DFT results

According to r²SCAN+rVV10, a (100)-oriented tetragonal ordered SrSe0.5S0.5 surface in P4/mmm, #123 (outermost layer half a plane of SrS, subsurface SrSe) has a perpendicular relaxation of the outermost strontium atoms away from the slab's central plane of -0.14 Å and a perpendicular relaxation of the outermost sulfur atoms away from the slab's central plane of -0.17 Å.
At the DFT-r2SCAN level, a (0001)-oriented rhombohedral Ni2AuSn4 surface in R-3m, #166 (outermost layer Sn, subsurface Ni) shows a perpendicular relaxation of the outermost tin atoms away from the slab's central plane of -0.04 Å.
According to r²SCAN+rVV10, a (001)-oriented orthorhombic Rb2CuBr2Cl2 surface in Cmce, #64 (outermost layer Cl, subsurface Rb2CuBr2) has a perpendicular relaxation of the outermost chlorine atoms away from the slab's central plane of -0.06 Å.
According to DFT-r2SCAN, the (100) surface of Lu2SiO5 in P21/c (ending in O over LuO) has a perpendicular relaxation of the outermost oxygen atoms away from the slab's central plane of -0.15 Å.
At the DFT-r2SCAN level, a (213)-oriented tetragonal YPS4 surface in I41/acd, #142 (outermost layer S (out of PS), subsurface 2 S (out of Y2S2), S, 2 S, 2 Y (out of Y2S2), P (out of PS) and P3S3) shows a perpendicular relaxation of the outermost sulfur atoms away from the slab's central plane of -0.40 Å.
According to DFT-r2SCAN, a (001)-oriented tetragonal Ti3Si surface in P42/n, #86 (outermost layer Si (out of TiSi), subsurface Ti (out of TiSi) and Ti) has a perpendicular relaxation of the outermost silicon atoms away from the slab's central plane of -0.01 Å.
According to DFT-r2SCAN, a (111)-oriented bixbyite In2O3 surface (outermost layer 3 O, subsurface 3 O and 3 O) has a perpendicular relaxation of the outermost oxygen atoms away from the slab's central plane of -0.02 Å.
At the r²SCAN+rVV10 level, a (110)-oriented monoclinic C12H8N4S4Zn surface in C2/c, #15 (outermost layer H, subsurface S (out of CS), S, C (out of CS), S and C) shows a perpendicular relaxation of the outermost hydrogen atoms away from the slab's central plane of -0.15 Å.
According to DFT-r2SCAN, a (001)-oriented orthorhombic ZrTi2N4 surface in Cmcm, #63 (outermost layer half a plane of ZrN, subsurface N) has a perpendicular relaxation of the outermost nitrogen atoms away from the slab's central plane of 0.04 Å and a perpendicular relaxation of the outermost zirconium atoms away from the slab's central plane of -0.41 Å.
At the DFT-r2SCAN level, a (110)-oriented monoclinic BiGaAl2O6 surface in C2/c, #15 (outermost layer O, subsurface Bi) shows a perpendicular relaxation of the outermost oxygen atoms away from the slab's central plane of -0.07 Å.
At the r²SCAN+rVV10 level, the (101) surface of tetragonal CsPb2Cl5 in I4/mcm (ending in half a plane of Cl over Cl and Pb) shows a perpendicular relaxation of the outermost chlorine atoms away from the slab's central plane of -0.01 Å.
At the r²SCAN+rVV10 level, a (010)-oriented triclinic AsS2 surface in P-1, #2 (outermost layer S, subsurface S and As) shows a perpendicular relaxation of the outermost sulfur atoms away from the slab's central plane of 0.04 Å.